Calculated properties

CaNiCN (P4/nmm) | PBEsol+U | electronic DOS in a window of about ±0.4 eV centered on the Fermi energy 0.297 states/eV per atom
NaAlSi (P4/nmm), substitutional gallium impurity at the silicon site, 1-in-8 replacement | r²SCAN | electronic DOS in a window of about ±0.4 eV centered on the Fermi energy 0.138 states/eV per atom
Zr2Ag2Si3Ge (P-4m2) | GGA-PBEsol | electronic DOS in a window of about ±0.4 eV centered on the Fermi energy 0.392 states/eV per atom | E_mix (ref. ZrAgGe2 and ZrAgSi2, both P4/nmm) 8.582 meV atom⁻¹
AlNbCN (P3m1), neutral nitrogen-on-aluminum antisite defect (next to 4 C), supercell size: 36 atoms | GGA-PBEsol | electronic DOS in a window of about ±0.4 eV centered on the Fermi energy 0.207 states/eV per atom
PdAl2 (Pnma), substitutional gallium impurity at the aluminum site (10-fold site), 1-in-16 replacement | HISS | electronic DOS in a window of about ±0.4 eV centered on the Fermi energy 0.159 states/eV per atom
Fe4CoGa (P4/mmm) | r²SCAN+rVV10 | electronic DOS in a window of about ±0.4 eV centered on the Fermi energy 0.563 states/eV per atom | near-EF spin polarization -45.79 % | largest atomic spin magnetic moment 2.904 μ_B
PtNiSb4 (P2/m) | MS-B86bl | electronic DOS in a window of about ±0.4 eV centered on the Fermi energy 0.354 states/eV per atom
TiNiSnS3, substitutional bismuth impurity at the tin site in a sheet, 1-in-6 replacement | r²SCAN+rVV10 | electronic DOS in a window of about ±0.4 eV centered on the Fermi energy 0.359 states/eV per atom
Zr4C2SiSn (P-6m2) | HSE | electronic DOS in a window of about ±0.4 eV centered on the Fermi energy 0.284 states/eV per atom
Ti3TaC (C2/m) | r²SCAN+SOC | electronic DOS in a window of about ±0.4 eV centered on the Fermi energy 0.879 states/eV per atom
SrLa2Ag2Al7 (C2/m) | HSE | electronic DOS in a window of about ±0.4 eV centered on the Fermi energy 0.368 states/eV per atom
Zr2Ta4C5Si (Pm) | HSE | electronic DOS in a window of about ±0.4 eV centered on the Fermi energy 0.244 states/eV per atom